- Mg2CdO3 [#164]: r²SCAN0 net spin moment 0.00 μB per atom
- Cu2NiSnO4 [P2/m]: r²SCAN shear elastic modulus 50 GPa, elastic modulus 134 GPa
- PbHgSe [Cmme], wavelength: 555, thickness: 200: r²SCAN, for the best-conducting or the mean polarisation (remark: above a zero of ε1 at 0.72 eV that is too damped to count) lowest plasmon energy ħω_p (highest-conductivity or averaged polarization) 12.76 eV
- TbS [Fm-3m]: r²SCAN (remark: 4f levels left out) calculated Eg 0.00 eV
- AgMg2InTe4 [#121]: AMSET without the carriers' screening of phonons (r²SCAN's bands fitted to HSE06's, with spin-orbit coupling) AMSET-calculated electron mobility μe at 300 K 344 cm²/Vs, (S²σ)_max (n-type, T = 300 K, AMSET) 3.2 μW/(cm K²), S (AMSET, ne = 10¹⁹ cm⁻³, T = 300 K) -107 uV/K, zT_max (n-type, 300 K, assumed κ_lat) 0.09, AMSET-calculated n-type mobility at 300 K along the axis with the second-highest mobility 357 cm²/Vs, intrinsic electron–polar-phonon scattering rate at 300 K 28.8 per ps
- Mg2ZnTe3 [#9], temperature: 300: HSE lattice thermal conductivity along the most conductive direction at 300 K from the Boltzmann transport equation with HSE06 11.42 W/m-K, isotropic average of κl at 300 K in the absence of isotopic disorder (HSE06 Boltzmann transport calculation) 10.99 W/m-K, relative weight of the four-phonon channel in the scattering of phonons that carry heat, from HSE06-based Boltzmann transport at 300 K 16.5 %, Λ50 at 300 K (phonon BTE, HSE06) 268.4 nm, κ_lat (a axis, 300 K, HSE06 BTE) 11.06 W/m-K, bb component of the lattice thermal conductivity tensor at 300 K (BTE with HSE06 force constants) 10.16 W/m-K
- Mn3CoSi4 [R3]: r²SCAN intermediate-to-maximum principal plasma frequency ratio 1, total solar absorptance of a smooth, flat surface 51 %, visible light transmittance of a film 10 nm thick 25 %, −Re(ε)/Im(ε) at a wavelength of 633 nm 0.00, reflectance at 633 nm 47 %, polarization-dependent reflectance difference (633 nm) 3 points
- Pd3Te8 (10-11) [#148]: r²SCAN surface energy γ 0.31 J/m2
- Ca2Si5N8 [#9]: r²SCAN ΔEf -1.41 eV per atom
- Ti2VO4 [C2/c]: r²SCAN+U with independent particles and r²SCAN+U's gap, where absorption reaches 1 per μm threshold energy hν for an absorption coefficient of 1 per micron 1.28 eV
- Nb4SiC3 [#194]: r²SCAN ρ(300 K) 51.0 μΩ-cm
- CaTeO3 [#4]: HSE06, with r²SCAN's spin-orbit correction calculated photodiode Eg 4.41 eV
- Fe2WO6 [#136]: r²SCAN+U net spin moment 0.00 μB per atom
- GeS2 [#122]: TASK calculated Eg 3.52 eV [measured: GeS2 (amorphous): optical gap = 3.07 eV]
- eta-Fe2C (120): r²SCAN+rVV10 surface energy γ 2.46 J/m2
- InS [Pnnm]: r²SCAN ρ 4.91 g cm⁻³, ΔE vs. competing phases -37 meV per atom, cohesive energy Ec 3.38 eV per atom [measured: density = 5.2 g/cm³ (orthorhombic, 298 K)]